DFT results

When S in P2₁/c is calculated with HSE06+D3(BJ), the calculated bandgap energy is 3.3 eV. Experimentally, S (native sulfur, Fddd) has a band gap of 2.6 eV (approximate).
When PbP₂O₆F₂ in P3̄ is calculated with DD-r2SCANH, the calculated bandgap energy is 6.2 eV.
When CaO (+2.4% [110] uniaxial strain) is calculated with TM, the calculated bandgap energy is 3.5 eV. Experiment gives unstrained CaO (Fm-3m) a band gap of 7.03 eV.
When SnSe2 in P21/c is calculated with SG4, the calculated bandgap energy is 1.3 eV. Experiment gives SnSe2 (P-3m1) a band gap of 1.02 eV.
When Ag₂YbLiSb₂ in P3̄m1 (under biaxial strain of +3% in the (0001) plane, other dimensions fixed) is calculated with HSE06, the calculated bandgap energy is 0.0 eV.
We ran HISS on CsGeBiI₆ in P312 and found that its calculated bandgap energy is 3.4 eV.
We ran LMBJ on C2H6IP in Pbca and found that its calculated bandgap energy is 4.0 eV.
We ran LDA on MgRb₂Cl₂Br₂ in I4/mmm and found that its calculated bandgap energy is 4.3 eV.
When CaO6Br2 in C2/c is calculated with DD-r2SCANH, the calculated bandgap energy is 7.3 eV.
When Fe₃CrV₈ in C2/m is calculated with OFR2, the calculated bandgap energy is 0.0 eV.
We ran vdW-DF-cx on SnAg in P6/mmm and found that its calculated bandgap energy is 0.0 eV.
We ran r2SCAN+D3(BJ)-ATM on C₂H₂N₂O in Pnma (at a pressure of 1 GPa) and found that its calculated bandgap energy is 4.2 eV.
When RuCu4Al2 in I4mm is calculated with optB86b-vdW, the calculated bandgap energy is 0.0 eV.
We ran HSE06 on HfTa₃O₈ in I4̄2m (cell parameters taken from Ta₃TiO₈) and found that its calculated bandgap energy is 0.0 eV.
When Cd₂SeTe in P3m1 (+1% (112̄0) biaxial strain) is calculated with HSE06, the calculated bandgap energy is 0.9 eV.
We ran HSEsol on Al₅Ir₂NiCo₂ in P1̄ (C2/m ordered phase) and found that its calculated bandgap energy is 0.0 eV.
When NbLaBa₂O₆ in C2/m (+3% [010] uniaxial strain) is calculated with PBEsol, the calculated bandgap energy is 3.1 eV.
When ZnNiC₄N₄ in P4₂/mcm is calculated with mBEEF, the calculated bandgap energy is 3.5 eV.
When ZnHgMg₂SeTe₃ in Pmm2 is calculated with HSE06, the calculated bandgap energy is 1.8 eV.
When TiSiP in P4/nmm is calculated with HSE06, the calculated bandgap energy is 0.0 eV.
We ran vdW-DF3-opt2 on Ga4BPAs4 in Imm2 (+1% biaxial strain in the (100) plane) (remark: doubtful: the gap is so narrow that the bands may be crossed or inverted) and found that its calculated bandgap energy is 0.1 eV.
We ran r2SCAN on CoRuMo in Amm2 (-0.5% (001) biaxial strain) and found that its calculated bandgap energy is 0.0 eV.
We ran HSE06 on SnSiTe₃ in P3̄1m (-1.5% (0001) biaxial strain) and found that its calculated bandgap energy is 0.0 eV.
When Zn₄SnTe₅ in R3̄m is calculated with HSE06, the calculated bandgap energy is 0.0 eV.